Simulation summary

## amorphous InGaZnO4 of low density (5.53 g/cm³), In atom (bonded to 6 O; 3.09 Å from the defect) at interstitial H (charge -1; as a hydroxyl; nearest metals Zn at 2.6 Å, In at 2.8 Å, Ga at 2.9 Å, Ga at 2.9 Å and In at 3.1 Å)
r2SCAN results
remark: not checked against measurements; a learned potential made the glass; it may ionize in a larger cell; metals trap two of the electrons, and in HSE06 such forms are almost never as stable as charge +1; without the cell's charged background, about 0.2 eV higher per unit of positive charge; with the core hole its sign may differ
initial-state chemical shift of the In 1s binding energy from its mean in the defect-free film: -0.12 eV
initial-state ΔBE(In 1s) vs. the same atom without the defect: 0.06 eV